Calculations on beta-CuCl with GFN1-xTB (tight binding) yield a Hill shear modulus of 12.32 GPa, a Hill Young's modulus EH of 34.55 GPa, an elastic constant C11 of 75.21 GPa, an elastic constant C12 of 51.58 GPa and an elastic constant C13 of 48.32 GPa. As measured, CuCl (F-43m) has a shear modulus of 8.9 GPa and a Young's modulus of 24.8 GPa.

With MACE-MPA-0 (machine-learned potential), we obtain for In2AlGaS6 (space group R3, No. 146) a Hill shear modulus of 17.10 GPa, a Hill Young's modulus EH of 47.52 GPa, an elastic constant C11 of 118.9 GPa, an elastic constant C12 of 71.31 GPa, an elastic constant C13 of 39.51 GPa and an elastic constant C33 of 111.8 GPa.

With DFT-PBE, we obtain for NiHfF6 (space group Fm-3m, No. 225) a Hill shear modulus of 36.27 GPa, a Hill Young's modulus EH of 95.46 GPa, an elastic constant C11 of 201.3 GPa, an elastic constant C12 of 29.04 GPa, an elastic constant C44 of 18.51 GPa and a maximum local spin moment of 1.741 Bohr magnetons.

Calculations on rhombohedral CuScO2 with DFT-PBEsol yield a Hill shear modulus of 47.15 GPa, a Hill Young's modulus EH of 128.0 GPa, an elastic constant C11 of 218.3 GPa, an elastic constant C12 of 72.17 GPa and an elastic constant C13 of 109.0 GPa.

With MACE-MPA-0 (machine-learned potential), we obtain for GaAlNP (space group P3m1) a Hill shear modulus of 46.59 GPa, a Hill Young's modulus EH of 120.2 GPa, an elastic constant C11 of 144.8 GPa, an elastic constant C12 of 60.82 GPa, an elastic constant C13 of 63.05 GPa and an elastic constant C33 of 206.0 GPa.

With MACE-MPA-0 (machine-learned potential), we obtain for Co7FeNi8 (space group Fmmm, No. 69) a Hill shear modulus of 111.9 GPa, a Hill Young's modulus EH of 286.8 GPa, a ν_VRH of 0.281, a polycrystalline longitudinal sound velocity of 6.454 km s⁻¹, a S-wave velocity of the polycrystalline material of 3.560 km s⁻¹ and a Debye temperature from elastic constants of 530.7 K.

Calculations on Hf5As5O2 (space group C2/m, No. 12) with SevenNet-0 (machine-learned potential) yield a Hill shear modulus of 25.26 GPa, a Hill Young's modulus EH of 70.79 GPa, a ν_VRH of 0.402, a polycrystalline longitudinal sound velocity of 3.882 km s⁻¹, a S-wave velocity of the polycrystalline material of 1.575 km s⁻¹ and a Debye temperature from elastic constants of 203.9 K.

Calculations on w-BN (space group P63mc, No. 186) with PET-OMat-S (machine-learned potential) yield a Hill shear modulus of 376.2 GPa, a Hill Young's modulus EH of 837.2 GPa, an elastic constant C11 of 910.3 GPa, an elastic constant C12 of 143.6 GPa, an elastic constant C13 of 28.08 GPa and an elastic constant C33 of 1021 GPa. When BN (cubic, F-43m) is measured, the shear modulus is 405 GPa (polycrystal, 298 K). When BN (phase not stated) is measured, the Young's modulus is 83 GPa (ceramic, hot-pressed, 5% porosity).